1. Co at the Σ3 (111)[1-10] symmetric tilt grain boundary (coherent twin) in fcc Rh, substituting for Rh, 1.33 solute atoms per nm²: LDA + Landauer transport (remark: the same calculation in r2SCAN missed its lab check on pure metals' clean boundaries; what a magnetic solute adds depends strongly on the functional; may not be converged) RA_↑ 0.244 fΩ m², specific resistance of the spin-down channel 0.181 fΩ m²